r²SCAN on HSE06 geometries run on diamond cubic silicon, Ni interstitial complexed with substitutional S (Ni_i–S_Si), charge +1, spin 1/2, about C1 symmetry, nucleus: Si with 4 Si at 2.34 to 2.36 Å, 7.01 Å from the atom with the most spin finished: site spin magnetisation (Voronoi-cell integration) = 0.010 electrons
r²SCAN on HSE06 geometries run on cubic gallium arsenide, As vacancy complexed with a Be-on-Ga substitution (V_As–Be_Ga), charge +1, spin 1/2, about Cs symmetry, nucleus: Ga with 3 As at 2.45 to 2.46 Å, with the most spin (remark: this charge is never the stable one; the isotropic part lacks core polarization; in a test radical the isotropic part was over 25% off the all-electron value) finished: ⁶⁹Ga isotropic hyperfine coupling = 834 MHz, ⁶⁹Ga anisotropic hyperfine parameter b (A∥ = a + 2b) = 73.2 MHz
RPBE run on Bi impurity in the (111) Σ7 twist grain boundary of FCC Cu, solute concentration at the boundary of 1 atom/1.16 nm² (remark: only its sign in r2SCAN was checked against measurements) finished: ΔW_sep per solute atom (Rice-Wang), solute at the most stable site of either fracture surface, negative for embrittlement = -1.78 eV
r2SCAN meta-GGA run on Al3Hf (I4/mmm, no. 139), freestanding [100]-oriented nanowire, 1.49 nm in diameter,, D0_22 (TiAl3-type), 40-atom axial period as Al30Hf10, T = 300 K, axial transport, atomic-sphere projection (remark: partly reconstructed from the ideal cut; magnetic here, unlike the bulk, perhaps spuriously; functionals differ widely on its moments) finished: G_undercoordinated/G_total (ballistic) = 76.0 %
r²SCAN with a full core hole run on amorphous mixed oxide of indium, gallium and zinc in the atomic proportions 2:1:1, O atom (neighbours Ga at 1.83 Å (which has 4 O), Zn at 2.05 Å (4 O), In at 2.10 Å (6 O), Ga at 2.25 Å (5 O)), quenched, defect-free, sample ID 6, 1 eV broadening applied, energy calibrant: measured ZnO peak (remark: such values missed their lab check; a learned potential made the glass) finished: oxygen K-edge photoabsorption onset (defined by σ reaching 0.25 Mb) = 532.32 eV, intensity-weighted mean energy of the O K-edge absorption (528–548 eV) = 538.53 eV, O K-edge XAS peak position (1st of 2 peaks) = 534.9 eV, absorption peak position E_peak at the O K edge (peak 2 of 2) = 538.6 eV
r2SCAN meta-GGA run on interstitial Fe solute atom in organically modified silicate glass (SiCOH) with two methyl groups to every three Si, mean over the most stable site of each cell (remark: not checked against measurements; the glass is a bond-switching model) finished: (+2/+1) charge transition level above the VBM = 2.00 eV, (+1/0) charge transition level above the VBM = 3.51 eV, (0/−1) charge transition level above the VBM = 5.12 eV
r²SCAN with semicore states run on amorphous In-Ga-Zn oxide (In:Ga:Zn = 2:1:3), In atom (bonded to 5 O at 2.09 to 2.25 Å), defect-free, quenched sample 6 (remark: such values missed their lab check, which had only other elements; a learned potential made the glass) finished: C_Q(¹¹⁵In) = 131 MHz
r2SCAN meta-GGA run on amorphous mixed oxide of indium, gallium and zinc in the atomic proportions 1:4:1, O atom (bonded to 3 Ga and 1 Zn; 3.48 Å from the defect) at an O vacancy with one H 2.0 Å away (charge -1; as H on metal; the missing O was bonded to 1 In and 2 Ga; the metals nearest to the vacant site are Ga at 1.5 Å, In at 1.6 Å, Ga at 2.3 Å, Ga at 3.3 Å and Zn at 3.6 Å) (remark: such values missed their lab check; a learned potential made the glass; metals trap two of the electrons, and in HSE06 such forms are almost never as stable as charge +1) finished: ¹⁷O quadrupolar coupling constant C_Q = 3.70 MHz, quadrupolar asymmetry parameter η_Q = 0.20
LAK on r²SCAN geometries run on amorphous In-Ga oxide (In:Ga = 1:2), Ga atom (bonded to 5 O; 3.94 Å from the defect) at an O vacancy holding one H (charge +1; as H on metal; the missing O was bonded to 2 In and 1 Ga; nearest metals Ga at 1.9 Å, In at 2.7 Å, Ga at 3.0 Å, Ga at 3.2 Å and In at 3.2 Å) (remark: such values missed their lab check; a learned potential made the glass) finished: ⁷¹Ga C_Q = 17.1 MHz
RPBE//rev-vdW-DF2 run on the reaction H2* + Br* → HBr* + H* on Mo/Si-terminated tetragonal MoSi2(110) (remark: not checked against measurements) finished: ΔE_rxn (species adsorbed separately) = 1.39 eV
HISS run on ordered Hf0.5Zr0.5O2 (Pc, no. 7), Sr-on-Hf substitution (Sr_Hf), net magnetization 1 μB (q = -1), 0 μB (q = -2) (remark: one charge is never the lowest (negative U); such values missed their lab check) finished: PL FWHM (0 K, electron capture, initial charge -1) = 0.66 eV
r²SCAN+rVV10 run on a shorted capacitor of wurtzite Al0.67Sc0.33N (0001) between Mo(110) electrodes, 8 cation planes thick, ordered alloy with zigzag chains of the rarer cation, bcc Mo strained to fit the film, abrupt single-domain model, with Ta in place of the metal of the electrode's first plane at its top interface, at the top electrode (remark: this method missed its lab check; includes any change in the interface's bonding) finished: electron barrier change ΔΦ_n upon polarization switching (away from the electrode minus toward it) = -0.72 eV, screening length λ_eff = -0.029 Å
r²SCAN + harmonic transition-state theory run on an O vacancy near the interface of SiO2 on Si(001), 0.1 Å into the Si from interface 1, total charge +1, reaction: Si-H-Si → Si-Si + H on a nearby anion (remark: one path at one site in one model; more than one step, with one saddle converged; the products have a lower arrangement; only H's modes are counted; no tunnelling; not checked against measurements) finished: KIE (k_H/k_D) of the reverse reaction at 125 °C = 5.8, KIE (k_H/k_D) of the reverse reaction at 400 °C = 2.9
ωB97M-V/C-PCM//B3LYP-D4 run on SiCN etching in water (cluster Si(CH3)2(NH2)-NHSiH3, Si-N bond broken by 2 HF), 3 more waters included explicitly, 1 mol dm⁻³ etchant with its components already associated, proceeds associatively (remark: this method missed its lab check) finished: product-complex free energy at 25 °C, referenced to the free reactants = -70.6 kJ/mol
r²SCAN on HSE06 geometries run on 4H-silicon carbide (P6_3mc, no. 186), O interstitial complexed with a Ti-on-Si substitution (O_i–Ti_Si), 4H polytype, charge +1, spin 1/2, on the quasi-cubic site of Si, about Cs symmetry, nucleus: Si with 1 O at 1.69 Å and 3 C at 1.83 to 1.86 Å, 2.67 Å from the atom with the most spin (remark: the isotropic part lacks core polarization) finished: ²⁹Si a_iso = -22.5 MHz, anisotropic ²⁹Si hyperfine constant b (A∥ = a + 2b) = -3.81 MHz
r2SCAN meta-GGA run on copper dialuminide (I4/mcm, no. 140), interstitial C paired with interstitial F, theta-phase crystal structure, 96 atomic sites per supercell (remark: not checked against measurements; the interaction reaches far, so further shells and periodic images may matter) finished: binding energy E_b in the most energetically favorable arrangement identified (positive values indicate attraction) = 0.280 eV
r²SCAN+rVV10 run on fluorinated wurtzite ZnO(10-10), with 11.9 F per nm², band of the symmetric Zn-F stretch of F bonded to two Zn (4 modes per cell), A_cell = 1.3 nm² (remark: not checked against measurements) finished: IR band intensity per simulation cell (electric field along the surface normal) = 190 km/mol
r²SCAN with HSE06 band edges run on tetragonal PbTiO3 (P4mm), interstitial K (remark: a lower state may be missing) finished: max. stable charge state q = 1 e, minimum stable charge q_min = 0.00 e
r²SCAN+rVV10 run on Cl-covered Ge(110), reaction Ge2H6(g) + Cl* → GeH3* + GeH3Cl(g) (exchange with a surface group; the two bonds swap partners) at a surface Ge atom, 1.36 nm² cell (remark: not checked against measurements; includes the strain of a crowded layer) finished: adsorption energy prior to reaction, negative for binding = -0.30 eV, reaction energy from separated reactants to separated products, best site found = -0.44 eV
DFT (PBEsol) run on wurtzite GaN co-doped with Li (16.7% of cation sites) and Ta (16.7% of cation sites), σ = 0, Ga32Li8Ta8N48 SQS (one configuration), lowest path found for P reversal of 48 f.u., no constraint on the path (remark: not checked against measurements) finished: barrier height for polarization switching = 63.0 meV per formula unit
DFT-LDA run on O-deficient t-ZrO2 (P42/nmc) with 3.12% of O sites vacant and uncompensated, sharing the in-plane lattice of the polar phase's (111) film at +2% biaxial strain, in the orientation where its own energy is lowest, Zr32O62 computational cell (remark: the same calculation in r2SCAN+rVV10 missed its lab check) finished: energy relative to the polar orthorhombic Pca2_1 film = 5.0 meV per formula unit
PBEsol ΔSCF on HSE06 geometries run on amorphous Al2O3 film on amorphous In3GaZn2O8, Zn atom (bonded to 4 O at 1.88 to 2.02 Å; 1.5 Å from the defect's centre; 2.3 Å into the amorphous In3GaZn2O8 from the interface) at an In vacancy with added H (charge -2; 2.3 Å into the amorphous In3GaZn2O8 from the interface) in a stack (remark: atoms' shifts narrowly missed their lab check; one small model of the interface; includes a wider rearrangement of the stack; atoms move off their sites) finished: Zn 2p core-level shift relative to the same atom in the defect-free structure = -0.49 eV, initial-state term of ΔE_B(Zn 2p) relative to the same atom in the defect-free model = -0.42 eV, final-state (screening) contribution to the Zn 2p binding energy shift relative to the same atom in the defect-free structure = -0.07 eV
PBE0-D3(BJ) on r²SCAN+rVV10 geometries run on amorphous GeS2, reaction Ge-S + H2 → Ge-H + H-S of one molecule with one Ge-S bond, at one 2.22 Å bond picked as typical, with the attacked Ge bonded to 4 S, and the leaving S to 2 Ge at an angle of 106° to the bond (remark: the same calculation in r2SCAN+rVV10 missed its lab check on reaction energies; a learned potential made the glass) finished: energy of reaction from the separated gas molecule and glass, negative when energetically favored = 0.35 eV
RPBE//rev-vdW-DF2 run on Al(CH3)3 + NiCl2 → Al(CH3)3Cl + NiCl reaction with all species adsorbed on Al-terminated Ni2Al3(10-11) (remark: further bonds break past the saddle) finished: activation energy relative to the separately adsorbed reactants = 0.91 eV
RPBE run on Bi at the Σ19 (116)[1-10] STGB in bcc Mo, solute concentration at the boundary of 1 atom/0.61 nm² (remark: only its sign in r2SCAN was checked against measurements) finished: ΔW_sep per solute atom (Rice-Wang), solute at the most stable site of either fracture surface, negative for embrittlement = -2.52 eV
r²SCAN + one-dimensional multiphonon theory with HSE06 coupling run on cubic indium oxide, Ru-on-In substitution (Ru_In), on In bonded to 6 O at 2.18 Å on average, magnetization 3 μB per cell at charge +2 and 2 μB per cell at charge +1 (remark: the host also self-traps holes; the repulsion is overstated; such values missed their lab check badly, and real capture can be far faster) finished: hole capture cross-section σ_p at 300 K via direct multiphonon emission, defect charge q = +1 before capture = 9.6e-22 cm²
r²SCAN with HSE06 band edges run on rhombohedral aluminum fluoride, Mn interstitial (Mn_i) (remark: a lower state may be missing; an unsure finite-size correction) finished: ZPL for capture of a valence-band hole (initial charge state +1) = 7.72 eV, reorganisation energy λ for hole capture by a centre of charge +1 = 1.58 eV, average vibrational quantum for hole capture by a center of charge +1 = 61 meV, lower limit of the Huang-Rhys parameter for hole capture at q = +1 = 25.6, classical barrier ΔE_b for non-radiative hole capture in the +1 charge state = 6.00 eV, spectral width of the emission at T = 300 K (h⁺ capture, initial q = +1) = 0.80 eV
ωB97X-D3(BJ) run on transition state of the gas-phase ligand exchange Ti(CH3)2Cp2 + AlCl3 → Ti(CH3)Cp2Cl + Al(CH3)Cl2, singlet reaction channel finished: Ti-C distance (breaking bond) = 2.79 Å, MBO of the breaking Ti–C bond = 0.30, Al-Cl distance (breaking bond) = 2.21 Å, MBO of the breaking Al–Cl bond = 0.81, bond-forming Ti···Cl distance = 3.18 Å, Mayer bond order of the forming Ti-Cl bond = 0.27
RPBE//rev-vdW-DF2 run on Langmuir–Hinshelwood step HI* + F* → HF* + I* on the (111) surface of Rh precovered with 11.9 F per nm², lateral cell area: 1.01 nm² (remark: an adsorbed state may be short-lived; the path may rise further; only an estimate, as no saddle converged; the top lies below the separated reactants or products) finished: activation energy relative to the separately adsorbed reactants = -0.71 eV, reverse activation barrier from the separately adsorbed products = 2.56 eV
r2SCAN meta-GGA run on CaF2 (Fm-3m), vacancy of Ca, net spin 0 μB at charge 0 and 1 μB at charge -1 (remark: one vibration describes it poorly; from an extrapolated curve; such values missed their lab check) finished: Huang–Rhys S of the final charge state 0 after a vertical transition at the geometry of charge state -1 = 36
r²SCAN molecular dynamics run on clean amorphous Al2O3 surface, one impact of a neutral 50 eV Ar atom, perpendicular impact on a slab at 0 K, lateral offsets of 0.83 Å from O lying 1.5 Å below the uppermost host atom and 1.21 Å from Al lying 1.9 Å below it, depth negative above that atom (remark: one trajectory, not a mean; a learned potential made the glass) finished: projectile KE after 0.8 fs = 50.02 eV, projectile KE after 5 fs = 49.79 eV, projectile KE after 9.2 fs = 47.86 eV, projectile KE after 13.5 fs = 39.12 eV, projectile KE after 17.1 fs = 27.26 eV, projectile KE after 19.1 fs = 21.68 eV
RPBE ΔSCF on r²SCAN+rVV10 geometries run on bare, unpassivated (110) RuAl, C atom (bonded to H and 2 C, and to Ru of the surface; one of 3 alike) of intact adsorbed CoCp2, surface coverage 1.00 nm⁻² (remark: not checked against measurements; partly dissociated, with a bond stretched by over 18%; may be in another magnetic state; at best metastable, as a reacted form is lower) finished: XPS chemical shift of C 1s vs. C bonded to 4 H in CH4(g) (adsorbate-free surface work function added) = -2.30 eV